First-principles data

Task: estimate the r²SCAN-L result for a neutral Ru vacancy (V$_{Ru}$) in tetragonal Ru$_{2}$CeP$_{2}$ (space group I4/mmm) (25-atom cell).
Answer: density of states within about 0.4 eV of the Fermi energy 1.218 states/eV per atom

Task: estimate the TASK result for hexagonal SnInCu$_{6}$ (space group P$\bar{6}$m2).
Answer: density of states within about 0.4 eV of the Fermi energy 0.260 states/eV per atom